Simulation summary

We ran r2SCAN+rVV10 on a perovskite BaTiO₃/CaTiO₃ (111) superlattice (period of 1 + 1 cation planes, relaxed to zero stress) (remark: not checked against measurements) and found that its energy relative to 0.5 perovskite BaTiO3 + 0.5 perovskite CaTiO3 is 233.5 meV per formula unit.
We ran r2SCAN on interstitial Ge in amorphous Ni₅₅W₄₅ (geometry-optimized from the largest cavities, site average) (remark: not checked against measurements; a learned potential made the glass) and found that its solution energy (against bulk Ge) is -0.17 eV.
When the P_Si-V_Ge associate in zinc blende Si₀.₅Ge₀.₅ (ordered-alloy cell, N↑ − N↓ equivalent to 0 μB with defect charge -1 and 1 μB with defect charge -2) is calculated with HISS (remark: the same atoms are lower as another defect), the mass-weighted displacement ΔQ between the charge states (-1/-2) is 3.72 amu^½ Å and the largest displacement of an atom between the charge states (-1/-2) is 0.40 Å.
We ran PW6B95-D3(BJ)//ωB97X-D3(BJ) on the gas-phase reaction V(N(CH₃)₂)4 + CH₃ → V(CH₃NCH₂)(N(CH₃)₂)3 + CH₄ (remark: the same calculation in ωB97M-V missed its lab check on activation energies) and found that its activation enthalpy at 298 K (from separated reactants, triplet path) is 15.8 kJ/mol.
We ran rev-vdW-DF2 on an ordered monolayer of the carboxylic acid C12H25NO2 (R-COOH → RCOO* + ½ H2, R = 11-aminoundecyl) on clean iridium (111) surface (remark: not checked against measurements; a thicker slab probably binds a little more strongly; a small difference, which magnifies errors) and found that its reaction energy per added molecule (on going from 3.93 to 4.49 per nm², negative if favourable) is -1.9 eV and its reaction energy per added molecule (on going from 4.49 to 5.24 per nm², negative if favourable) is -1.1 eV.
We ran transition-state theory on r2SCAN+rVV10 on the reaction Se-Se + HF → Se-F + H-Se of one molecule with one Se-Se bond in As₂Se₃ (amorphous) (representative 2.33 Å Se–Se bond, attacked Se with 1 Se + 1 As neighbours, leaving Se with 1 Se + 1 As at 103° to the bond) (remark: not checked against measurements; a learned potential made the glass; the highest of 2 saddles; no tunnelling or back reaction) and found that its log10 of the prefactor in s⁻¹ (including the zero-point term, 25 °C) is 13.5, its log10 of the rate constant in s⁻¹ (once the molecule is beside the bond, 400 °C) is -4.8, its log10 of the rate per bond in s⁻¹ (in equilibrium with the gas at 1 bar, 400 °C) is -7.6, its log10 of the prefactor in s⁻¹ (including the zero-point term, 400 °C) is 12.8, its log10 of the rate constant in s⁻¹ (once the molecule is beside the bond, 900 °C) is 2.5 and its log10 of the rate per bond in s⁻¹ (in equilibrium with the gas at 1 bar, 900 °C) is -1.7.
When the gas-phase DEA reaction YCl₂(NiPr₂) + e⁻ → YCl(NiPr₂) + Cl⁻ is calculated with PBE0-D3(BJ)//ωB97X-D3(BJ) (remark: not checked against measurements), the thermochemical threshold energy at 0 K is 1.88 eV.
When the Mg_B defect in BN in F4̄3m, #216 (lowest-energy configuration for each charge state) is calculated with HSE06 (remark: a charge isn't stable at this strain; not checked against measurements), the change in formation energy at a hydrostatic volume change of -1.5% (charge +1, Fermi level at the valence band top) is 379 meV, the change in formation energy at a hydrostatic volume change of +1.5% (charge +1, Fermi level at the valence band top) is -372 meV, the change in formation energy at -2% biaxial strain in the (001) plane in the most favourable orientation (charge +1, Fermi level at the valence band top) is 796 meV, the change in formation energy at +2% biaxial strain in the (001) plane in the most favourable orientation (charge +1, Fermi level at the valence band top) is -680 meV, the change in formation energy at -1% strain under uniaxial stress along [110] in the most favourable orientation (charge +1, Fermi level at the valence band top) is 230 meV and the change in formation energy at +1% strain under uniaxial stress along [110] in the most favourable orientation (charge +1, Fermi level at the valence band top) is -188 meV.
When a single Al adatom on graphene under 3% of biaxial tension is calculated with transition-state theory on r2SCAN+rVV10 (remark: this method missed its lab check on barriers; only a scale, as the barrier is under 3 kT), the rate per path of hopping in the easiest direction (250 °C) is 2.1e+11 s⁻¹ and the rate per path of hopping in the easiest direction (400 °C) is 3.6e+11 s⁻¹.
When the reaction Sc(Me-amd)Cp2(g) + 4 Al(CH3)3(g) → Al3Sc(s) + AlCp(g) + 19/2 C2H4(g) + 2 HCN(g) + 5 H2(g) (Me-amd: N,N'-dimethylacetamidinate) is calculated with RPBE//rev-vdW-DF2 (remark: this method missed its lab check, putting depositions too far uphill), the electronic reaction energy is 11.41 eV, the reaction free energy with each gas at 1 bar (200 °C) is 2.99 eV, the reaction free energy with each gas at 1 bar (300 °C) is 1.48 eV and the reaction free energy with each gas at 1 bar (400 °C) is -0.01 eV.
We ran r2SCAN on a Ga atom (bonded to 5 O; to 4 O without the defect; 3.71 Å from the defect) at interstitial H (charge -1; as a hydroxyl; nearest metals Zn at 2.4 Å, Ga at 2.5 Å, Ga at 2.6 Å, Zn at 2.7 Å and Ga at 3.0 Å) in amorphous GaZnO_x (Ga/Zn = 1/1) (remark: such values missed their lab check; a learned potential made the glass; metals trap two of the electrons; includes a lasting rearrangement of the glass) and found that its quadrupole coupling C_Q of ⁷¹Ga is 12.8 MHz and its field-gradient asymmetry η is 0.83.
We ran optB88-vdW//rev-vdW-DF2 on the reaction Mo(CH2CHCH2)Cp(CO)2* → Mo(CH2CHCH2)Cp(CO)* + CO* on Mo(321) precovered with 6.6 CO per nm² (1.67 nm² of surface per periodic cell) (remark: the same calculation in rev-vdW-DF2 missed its lab check on clean surfaces' barriers; the saddle has no imaginary mode on a rigid slab; the clean surface was searched harder than the layer; the saddle is mainly another motion than the bond's breaking) and found that its energy of the transition state less that on the clean surface, both relative to the gas is 1.36 eV.
We ran transition-state theory on r2SCAN+rVV10 on the reaction N-Ti(NH2)(NMe2)2* + NH3 → N-Ti(NH2)2(NMe2)* + HNMe2 (co-reactant's ligand exchange; following N-H* + Ti(NMe2)4 → N-Ti(NMe2)3* + HNMe2 and then N-Ti(NMe2)3* + NH3 → N-Ti(NH2)(NMe2)2* + HNMe2; the grafted Ti is bonded to one NH of the surface) on β-Si₃N₄(0001) with NH₂ at 6.0 × 10¹⁴ cm⁻² and NH at 6.0 × 10¹⁴ cm⁻² (calculated in a cell of 1.50 square nanometers) (remark: this method missed its lab check on barriers) and found that its log10 of the rate of crossing the barrier in s⁻¹ (from the gas at 1 Torr, per free site, 100 °C) is -4.7, its log10 of the rate of crossing the barrier in s⁻¹ (from the gas at 1 Torr, per free site, 200 °C) is -3.2, its log10 of the rate of crossing the barrier in s⁻¹ (from the gas at 1 Torr, per free site, 300 °C) is -2.1, its log10 of the rate of crossing the barrier in s⁻¹ (from the gas at 1 Torr, per free site, 400 °C) is -1.4, its log10 of the rate constant of crossing the barrier in s⁻¹ (from the adsorbed state, 100 °C) is 1.1 and its log10 of the rate constant of crossing the barrier in s⁻¹ (from the adsorbed state, 200 °C) is 3.5.
When a cluster of 5 Fe atoms on the bare GaN(101̄0) surface (unreacted adsorbed state) is calculated with r2SCAN+rVV10 (remark: this method missed its lab check), the energy of the heaped or upright form less the flat-lying form is 0.86 eV.
We ran r2SCAN on a Ga atom (bonded to 5 O; 3.41 Å from the defect) at an O vacancy (charge 0; the missing O was bonded to 3 Ga; nearest metals Ga at 1.4 Å, Ga at 1.7 Å, Ga at 2.8 Å, Ga at 3.1 Å and Ga at 3.3 Å) in amorphous InGaO_x (In/Ga = 1/5) (remark: not checked against measurements; a learned potential made the glass; includes a lasting rearrangement of the glass; with the core hole its sign may differ) and found that its initial-state Ga 1s binding-energy shift (relative to its element's mean in the defect-free film) is -0.25 eV and its initial-state Ga 1s binding-energy shift (relative to the same atom without the defect) is -0.26 eV.
We ran r2SCAN with half a core hole on the O atom (of those within 4 Å) whose 1s level changes most at an O vacancy (charge +2) in amorphous In-Ga-Zn oxide (In:Ga:Zn = 1:1:4) (remark: such values missed their lab check; a learned potential made the glass; some sites include a lasting rearrangement of the glass) and found that its onset of the O K-edge absorption (where the cross-section reaches 0.25 Mb, with 1 eV broadening, calibrated to ZnO's measured peak, mean over 24 sites) is 531.77 eV, its onset of the O K-edge absorption (where the cross-section reaches 0.25 Mb, with 1 eV broadening, calibrated to ZnO's measured peak, lowest of 24 sites) is 530.83 eV, its onset of the O K-edge absorption (where the cross-section reaches 0.25 Mb, with 1 eV broadening, calibrated to ZnO's measured peak, highest of 24 sites) is 533.08 eV, its scatter (1σ) of the onset of the O K-edge absorption (over 24 sites) is 0.57 eV, its onset of the O K-edge absorption (where the cross-section reaches 0.25 Mb, with 1 eV broadening, calibrated to ZnO's measured peak, mean over the 4 sites where it's bonded to 1 Ga and 3 Zn) is 532.17 eV and its onset of the O K-edge absorption (where the cross-section reaches 0.25 Mb, with 1 eV broadening, calibrated to ZnO's measured peak, mean over the 5 sites where it's bonded to 1 In, 1 Ga and 1 Zn) is 531.51 eV.
We ran DD-PBE0 on HSE06 geometries on F on O's site next to La on Zr's site in HfZrO4 in Pc (polar orthorhombic phase, Hf and Zr in alternate (001) planes, charge +1, spin 1/2, on the O site with 2 Hf and 1 Zr at a mean 2.11 Å, about C1 symmetry, nucleus: Hf with 7 O at 2.01 to 2.33 Å, 2.09 Å from the atom with the most spin) (remark: a lower, rearranged state exists) and found that its net spin on the atom (in its Voronoi cell) is -0.011 electrons.
When the Hᵢ defect in rhombohedral Bi₂Se₃ is calculated with r2SCAN+rVV10, the Bader charge of the H atom (defect charge +1) is 0.08 e.
When Si diffusion by exchange with a vacancy in MoP in P6̄m2, #187 (on the Mo sublattice, in a pair with one Mo vacancy) is calculated with RPBE on r2SCAN geometries (remark: not checked against measurements; a structure wasn't relaxed in its final electronic state; activation energies built on it missed their lab check), the migration barrier (within the (001) plane) is 3.37 eV, the upper bound on the migration barrier (in all three dimensions) is 4.23 eV and the top of the highest hop in which the guest moves (above the lowest guest-vacancy pair) is 3.37 eV.
We ran r2SCAN+rVV10 on Nd:HfO₂ in the antipolar Pbca phase, 6.25 cation% Nd, with compensating V_O on 1.56% of O sites (in-plane lattice fixed to the polar phase's (111) plane at +2% biaxial strain, most stable orientation of this phase, one Hf₃₀Nd₂O₆₃ special quasirandom structure) and found that its mean Bader charge of Nd is 2.22 e, its mean Bader charge of Hf is 2.73 e and its mean Bader charge of O is -1.37 e.
When F at the Σ5 (310)[001] symmetric tilt grain boundary in fcc Au (one solute atom per 0.54 nm²) is calculated with r2SCAN (remark: only its sign was checked against measurements), the Rice-Wang change in the work of separation per solute atom (negative if embrittling) (solute at its most stable site on either fracture surface) is -0.90 eV and the change in the work of separation per area (solute at its most stable site on either fracture surface) is -0.27 J/m².
When an adatom of Ni on free-standing monolayer SnSe (puckered) is calculated with HSE06 (remark: the same atoms are lower as another defect; such sites, shapes and spins missed their lab check), the net spin moment (charge +2) is 0.0 μB, the distance from the Ni atom to its nearest neighbour, Se (charge +2) is 2.30 Å, the height of the Ni atom above the sheet's outer atomic plane (charge +2) is 0.23 Å, the Bader charge of the Ni atom (charge +2) is 0.13 e, the net spin moment (charge +1) is 1 μB and the distance from the Ni atom to its nearest neighbour, Se (charge +1) is 2.35 Å.
We ran r2SCAN on Ga₂O₃ in R3̄c, #167 (corundum phase, under uniaxial tensile stress in the [21̄1̄0] direction) (remark: past the first instability in r2SCAN) and found that its stiffness of the softest long-wavelength acoustic wave (at 11.6% tensile strain) is -12.6 GPa.
We ran HSE06 on F on O's site next to interstitial H in ZrSiO4 in I41/amd (charge +1, spin 1/2, about C1 symmetry, nucleus: O with 1 Si at 1.61 Å and 2 Zr at 2.12 to 2.20 Å, 2.12 Å from the atom with the most spin) (remark: this charge is never the stable one) and found that its net p spin on the atom (in its PAW sphere) is 0.006 electrons.